DFT results

We ran r²SCAN ΔSCF on r²SCAN+rVV10 geometries on an N atom (bonded to 2 C and Zr, and to Hf of the surface) of intact adsorbed ZrCp(NMe2)3 on hydroxylated monoclinic HfO2(-111), with 2.3 terminal OH and 2.3 bridging OH per nm² (coverage 0.76 per nm²) (remark: its lab check passed, but had no case like this) and found that its nitrogen 1s ionisation energy referred to the adsorbate-free surface's vacuum level after calibration against a single measured line is 403.09 eV.